First-principles data

According to transition-state theory on ωB97M-V//r2SCAN+rVV10, the reaction O-[C5H10F3Si]* + Hf(NMe2)4 → O-Hf(NMe2)3* + [C5H10F3Si]NMe2 (Hf(NMe2)4 = tetrakis(dimethylamido)hafnium) at a full inhibitor layer of (dimethylamino)dimethyl(3,3,3-trifluoropropyl)silane (bound by SiMe2(C2H4CF3)(NMe2) + H* → SiC5H10F3* + C2H7N; 1.7 per nm²) on amorphous HfO2 with 6.7 OH/nm² (1.19 nm² surface unit cell, gas-phase pressure of 10 Pa) (remark: not checked against measurements; an unconfirmed saddle; one patch of a glass that a learned potential made; other bonds change too; with estimated vibrations) has a log10 of the net rate per site in s⁻¹ at 150 °C, for this reaction in the absence of competing ones of -15.3, a log10 of the net rate per site in s⁻¹ at 250 °C, for this reaction in the absence of competing ones of -14.0 and a log10 of the net rate per site in s⁻¹ at 350 °C, for this reaction in the absence of competing ones of -13.1.